| Crystal | Space group | Functional | Result |
|---|---|---|---|
| EuMg2H6 | P4/mmm | DFT-r2SCAN | interband ε2 (3 eV) 1.2; interband ε2 (5 eV) 1.3 |
| K2FeP2S6 | P21/c | DFT-r2SCAN | nearest neighbours (P–S) 2.02 Å; nearest neighbours (Fe–S) 2.55 Å; nearest neighbours (K–S) 3.24 Å |
| triclinic Cs$_2$Li$_2$GeO$_4$ | P-1, #2 | DFT-HSE06 | calculated least direct gap 5.42 eV; calculated band gap with spin-orbit coupling 5.32 eV |
| tetragonal TbCoSi | P4/nmm, #129 | DFT-r2SCAN | resistivity times mean free path along worst axis 51.4 ×10⁻¹⁶ Ω m² |